crystal & case & functional & remark & result \\
\hline
reaction Ir(CH2CHCHCH2)(Cp)* → Ir(cyclo[CCHCHCHCH])(CH2CHCHCH2)* + H* on Ir(111) precovered with 5.6 NH per nm² & simulation cell of 1.61 nm² in the surface plane & harmonic transition-state theory on RPBE//rev-vdW-DF2 & the layer rearranges into a lower form than its reference; the layer has a lower arrangement that the search missed; counts from the reactant's rearranged layer; the top may be too high, as its layer is in a higher form than the reactant's; the search may have missed a lower arrangement of the layer; may be too fast, as any rise to the separated fragments isn't counted; the reactant is unbound in this method, so this means little & log10 of the forward rate constant in s⁻¹ (200 °C) 1.0; log10 of the forward rate constant in s⁻¹ (300 °C) 3.0; log10 of the forward rate constant in s⁻¹ (400 °C) 4.4 \\
the reaction RuO(cymene)* → Ru(cymene)* + O* on Ru(10-15) precovered with 8.9 O per nm² & 1.69 nm² cell, cymene: p-cymene & harmonic transition-state theory on optB88-vdW//rev-vdW-DF2 & the same calculation in rev-vdW-DF2 missed its lab check on clean surfaces' barriers; the layer rearranges into a higher form than its reference, and a lower one may exist; the layer has a lower arrangement that the search missed; the search may have missed a lower arrangement of the layer & log10 of the forward rate constant in s⁻¹ (200 °C) 10.6; log10 of the forward rate constant in s⁻¹ (300 °C) 11.0; log10 of the forward rate constant in s⁻¹ (400 °C) 11.2 \\
CHCCHCHCC* + O* → CCCHCHCC* + OH* step on the (100) surface of Rh & - & harmonic transition-state theory on rev-vdW-DF2 & this method missed its lab check on barriers & log10 of the forward rate constant in s⁻¹ (200 °C, per site at unit coverages) -0.5; log10 of the forward rate constant in s⁻¹ (300 °C, per site at unit coverages) 1.8; log10 of the forward rate constant in s⁻¹ (400 °C, per site at unit coverages) 3.5; log10 of the backward rate constant in s⁻¹ (300 °C, per site at unit coverages) 2.6 \\
reaction MoH2Cp2* → MoHCp2* + H* on Mo(321) & - & harmonic transition-state theory on optB88-vdW//rev-vdW-DF2 & the same calculation in rev-vdW-DF2 missed its lab check on barriers; an adsorbate's ring lies on the surface, and has nearly left its metal; the barrier may be too low, as DFT didn't follow the whole path; it probably has a faster way to split & log10 of the forward rate constant in s⁻¹ (200 °C) 11.9; log10 of the forward rate constant in s⁻¹ (300 °C) 12.1; log10 of the forward rate constant in s⁻¹ (400 °C) 12.2; log10 of the backward rate constant in s⁻¹ (300 °C, per site at unit coverages) 2.8 \\